Calculated properties

When a Ga atom (bonded to 5 O; 2.88 Å from the defect) at interstitial H (charge -1; as a hydroxyl; nearest metals Zn at 2.5 Å, Zn at 2.6 Å, In at 2.6 Å, In at 2.8 Å and Ga at 2.9 Å) in amorphous InGaZnO4 is calculated with DFT-r2SCAN (remark: not checked against measurements; a learned potential made the glass; metals trap two of the electrons, and in HSE06 such forms are almost never as stable as charge +1; includes a lasting rearrangement of the glass; without the cell's charged background, about 0.2 eV higher per unit of positive charge; with the core hole its sign may differ), the initial-state contribution to the Ga 1s binding energy shift from the average over Ga atoms in the defect-free film is 0.13 eV and the ΔE_B(Ga 1s, initial state) with respect to the same site in the defect-free cell is 0.02 eV. We ran r2SCAN+rVV10 on the reaction In* + F* + Hhfac(g) → In(hfac)* + HF(g) at a top In atom (originally bonded to 3 O and 3 F) on fluorinated (111) surface of cubic bixbyite In2O3, 3.4 F atoms/nm² (1.78 nm² supercell) (remark: not checked against measurements; a state may be metastable) and found that its reaction energy of the ligand's uptake is -0.03 eV.